Calculated properties

1. interstitial H at the Σ3 (112)[1-10] symmetric tilt grain boundary in L12 Al3Sc, 0.61 solute atoms per nm²: r²SCAN shortest H–Al interatomic distance 1.86 Å, shortest H–Sc interatomic distance 1.95 Å, Bader charge of the H solute -0.89 e, expansion normal to the boundary relative to the clean boundary 0.02 Å
2. Al (aluminum) in Fm-3m, substitutional-interstitial Ti-H pair (Ti on the Al site), separated by 4.32 Å, 1 host atom adjacent to both, 4 Al around H, 108-site supercell: r²SCAN minimum H-Al distance 1.82 Å